First-principles data

| compound | symmetry | functional | result |
|---|---|---|---|
| ScIn3Al8Sb12 | P1 | HSEsol | calculated band gap 1.67 eV |
| CaO2V | R-3m | DFT-r2SCAN | elongation of the equilibrium morphology 1; flatness of the Wulff construction 1.02; average surface energy γ_avg of the Wulff particle 1.03 J/m^2; E_form (5 nm NP) -2.608 eV/atom |